Computed values

C13H9BF2N2S (Cc) by r²SCAN+rVV10 => volume 10 Å³ per atom
Rb2Be(SO4)2·2H2O (P21/c) by r2SCAN meta-GGA => bulk modulus 28 GPa
PuNi3-type Fe3Th by r2SCAN meta-GGA => resistivity times mean free path along worst axis 16.8 ×10⁻¹⁶ Ω m², spin polarisation of current 16 %
NaLiMoF6 (C2/c) by r²SCAN+U => electrons per atom (filled shells, Mo 4d) 3.4, band centre from the valence band top (filled shells, Mo 4d) -3.82 eV, electrons per atom (filled shells, F 2p) 5.6, band centre from the valence band top (filled shells, F 2p) -4.12 eV